First-principles data

With DFT (PBEsol), we obtain for ordered Ge1.5Si0.5C in Cm, No. 8 (at 5 GPa) a density of states within about 0.2 eV of the Fermi energy of 0.125 states/eV per atom.
Calculations on NbGe in Immm, No. 71 (ε_[100] = +1.5%, uniaxial) with DFT-LDA yield a density of states within about 0.2 eV of the Fermi energy of 0.302 states/eV per atom and an avg. Fermi velocity vF of 3.314 10⁵ m/s.
With r2SCAN meta-GGA, we obtain for VAsSiO in Pmma, No. 51 a density of states within about 0.2 eV of the Fermi energy of 0.326 states/eV per atom, a spin polarization near the Fermi level of 36.23 % and a max. atomic spin moment ms of 1.985 μB.
Calculations on V2WSiGe5 in P1 with vdW-DF2 yield a density of states within about 0.2 eV of the Fermi energy of 0.483 states/eV per atom.
Calculations on TaNiCo4 in F-43m, No. 216 with PBEsol+SOC yield a density of states within about 0.2 eV of the Fermi energy of 1.726 states/eV per atom, a max. atomic spin moment ms of 0.948 μB and a largest absolute orbital contribution to an atom's magnetic moment of 0.068 μB.
Calculations on Ag4Al in R-3m, No. 166 (using the Ag4Sn cell parameters) with DFT (PBEsol) yield a density of states within about 0.2 eV of the Fermi energy of 0.299 states/eV per atom.
With DFT (PBEsol), we obtain for CoVO4 in Cmmm (-1% biaxial strain in the (100) plane) a density of states within about 0.2 eV of the Fermi energy of 0.492 states/eV per atom, an E_strained − E_unstrained of 3.906 meV per atom and a half-trace of the in-plane stress tensor (compression negative) of -6.723 GPa.
Calculations on Cu4FeAl5 in P4/mmm, No. 123 with HSE06 hybrid DFT yield a density of states within about 0.2 eV of the Fermi energy of 0.114 states/eV per atom.
With DFT (PBEsol), we obtain for MnNiSn4 in P4/mmm (remark: not the ground state) a density of states within about 0.2 eV of the Fermi energy of 0.572 states/eV per atom, a spin polarization near the Fermi level of -26.96 % and a max. atomic spin moment ms of 2.912 μB.
Calculations on Au3Cu2 in R-3m, No. 166 (using the Pd3Cu2 cell parameters) with HSE06 hybrid DFT yield a density of states within about 0.2 eV of the Fermi energy of 0.217 states/eV per atom.
Calculations on Zn2InSb2 in I4/mmm, No. 139 (under biaxial strain of +1.2% in the (110) plane) with vdW-DF-cx yield a density of states within about 0.2 eV of the Fermi energy of 0.344 states/eV per atom, an E_strained − E_unstrained of 0.334 meV per atom and a half-trace of the in-plane stress tensor (compression negative) of 0.395 GPa.
With DFT (PBEsol), we obtain for CoCu7 in Fm-3m (remark: not the ground state) a density of states within about 0.2 eV of the Fermi energy of 0.695 states/eV per atom, a spin polarization near the Fermi level of -49.37 %, a GH of 62.93 GPa, an E_VRH of 168.3 GPa, an elastic modulus C11 of 215.2 GPa and an elastic modulus C12 of 151.1 GPa.
Calculations on Hf3S5Te in P3m1, No. 156 (under biaxial strain of +1.2% in the (0001) plane) with r2SCAN+rVV10 yield a density of states within about 0.2 eV of the Fermi energy of 0.190 states/eV per atom.
With r2SCAN meta-GGA, we obtain for CrMn8 in I4/mmm, No. 139 (remark: doubtful: a missing or small moment may come from starting with too little spin, or none) a density of states within about 0.2 eV of the Fermi energy of 1.221 states/eV per atom.
With r2SCAN meta-GGA, we obtain for ZrTe2 in P63/mmc (remark: doubtful: the average over energy may be far from the value at the Fermi level itself, and can even change the other way) a density of states within about 0.2 eV of the Fermi energy of 0.269 states/eV per atom.
Calculations on BaRh3Zn2 in P6/mmm, No. 191 (under biaxial strain of -1.2% in the (0001) plane) with r2SCAN+SOC (remark: doubtful: the average over energy may be far from the value at the Fermi level itself, and can even change the other way) yield a density of states within about 0.2 eV of the Fermi energy of 0.943 states/eV per atom.
With DFT (PBEsol), we obtain for MgLa4Ag2Zn in R-3m, No. 166 a density of states within about 0.2 eV of the Fermi energy of 1.119 states/eV per atom.
Calculations on CdSnSSe in Pmm2, No. 25 (at 2 GPa) with rVV10 yield a density of states within about 0.2 eV of the Fermi energy of 0.238 states/eV per atom.
Calculations on CaTiN2 in I41/amd, No. 141 with DFT-LDA yield a density of states within about 0.2 eV of the Fermi energy of 0.055 states/eV per atom.
With optB88-vdW, we obtain for hexagonal close-packed tantalum a density of states within about 0.2 eV of the Fermi energy of 1.322 states/eV per atom.
Calculations on RaN2 in C2/c with HSE06 hybrid DFT yield a density of states within about 0.2 eV of the Fermi energy of 0.332 states/eV per atom.
With BEEF-vdW, we obtain for Co2PdSi2 in P3m1, No. 156 (using the Co2NiSi2 cell parameters) a density of states within about 0.2 eV of the Fermi energy of 0.670 states/eV per atom, a spin polarization near the Fermi level of -39.09 % and a max. atomic spin moment ms of 1.700 μB.
Calculations on MnFe3PtNi in Pm, No. 6 with vdW-DF2 yield a density of states within about 0.2 eV of the Fermi energy of 1.174 states/eV per atom, a spin polarization near the Fermi level of 12.52 % and a max. atomic spin moment ms of 2.595 μB.
With r2SCAN meta-GGA, we obtain for Ti5Al3 in Cmmm, No. 65 a density of states within about 0.2 eV of the Fermi energy of 0.785 states/eV per atom.